Simulation summary

rev-vdW-DF2 run on SiHF* dissociation to SiH* + F* at the (100) surface of iridium finished: transition-state F–Si bond length for the bond being broken = 2.63 Å, transition-state imaginary-mode wavenumber with immobile slab atoms, sign dropped = 161 1/cm, transition-state net Bader charge of the adsorbate = 0.53 e, ΔZPE‡ (forward) = -0.05 eV